First-principles data

When an isolated slab of 6 cation layers cleaved from bulk brookite TiO₂ parallel to (100) (planes indexed using lattice constants 9.2, 5.4, 5.1 Å, surface oxygen replaced by NH, 1 on each face of the 28 Å² cell) is calculated with r²SCAN+rVV10 (remark: not checked against measurements; these methods wrongly put other TiO2 phases below rutile), the energy relative to the bulk rutile (P42/mnm) phase and free NH3 and H2O at 0 K is 577.3 meV per cation and the bulk energy of the corresponding polymorph with respect to rutile (P42/mnm) is -15.8 meV per cation.